Task: estimate the r2SCAN meta-GGA result for V_La⁰ (next to 1 La, 12 Ni and 3 Y) in La3YNi8 [No. 8] (36-atom supercell, referenced to the pure elements).
Answer: defect formation energy -0.13 eV

Task: estimate the MACE-MPA-0 (machine-learned potential) result for the (100) surface plane of Cu2InSi [No. 11] (t_film = 7.9 Å).
Answer: γ_surf 0.86 J/m²

Task: estimate the HSE06 hybrid DFT result for the (110) surface of Ca3PbH2 [Cmcm] (6.9 Å film).
Answer: calculated E_gap 0.00 eV

Task: estimate the r2SCAN+rVV10 result for Mn_Fe⁰ in Mn3Fe3Ge2 [No. 187] (24 atoms per supercell).
Answer: N(E) within ~0.4 eV of EF 0.713 states/eV per atom, spin polarisation in the vicinity of the Fermi level -32.29 %, total spin magnetic moment of the cell 53.92 μ_B and highest spin magnetic moment among all atomic sites 3.503 μ_B

Task: estimate the HSEsol result for TaFe2Pt [No. 119].
Answer: total magnetic moment per atom 1.13 μ_B/atom

Task: estimate the r2SCAN meta-GGA result for the (100) surface of AuIn8 [I4/mmm] (4.9 Å film).
Answer: average nearest-neighbor distance ⟨dNN⟩ 3.059 Å, distance between the top and bottom atomic planes of the slab 3.276 Å and minimum interatomic distance 2.987 Å

Task: estimate the DFT (PBEsol) result for a neutral Al-on-As antisite in AlB4N4As [I-4m2] (50-atom cell, from the pure elements).
Answer: defect formation energy 0.28 eV

Q: What does BEEF-vdW give for Sc2BiTe [R-3m] (remark: without LO-TO splitting)?
A: The maximum zone-center phonon frequency (no LO-TO splitting) is 187 cm-1.

Q: What does optB88-vdW give for a (110) film of Al2PAs (about 8 Å thick, with Sb for the outermost As)?
A: The E_vac − E_CBM is 4.36 eV.

Q: What does r2SCAN meta-GGA give for the (110) surface of WRu2Al [P4/mmm] (6.3 Å film)?
A: The E_vac − EF is 4.84 eV.

Q: What does r2SCAN+rVV10 give for the (110) surface of CoPt2Ge4 [C2/m] (9.5 Å film)?
A: The γ_surf is 1.49 J/m².

Task: estimate the r2SCAN meta-GGA result for In5NP3As [No. 160].
Answer: average volume per atom 24.1 Å³/atom

Q: What does GAM give for Fe_In in corundum-type In2S3 (1 out of 16) (remark: doubtful: it includes the strain energy of another functional's geometry)?
A: The energy of substitution is 1.40 eV.

Q: What does rev-vdW-DF2 give for stannite-type CuMn2InSe4?
A: The calculated largest Eg near the Fermi energy is 0.786 eV and the calculated HOMO-LUMO gap is 0.786 eV.

Q: What does SevenNet-0 (machine-learned potential) give for Sn2BiSbSe5 [No. 8] (remark: without LO-TO splitting)?
A: The maximum zone-center phonon frequency (no LO-TO splitting) is 151 cm-1.

Q: What does HSE06 hybrid DFT give for Hf5Se4 [I4/m] (remark: doubtful: it includes the strain energy of another functional's geometry)?
A: The E_form is -1.05 eV atom⁻¹.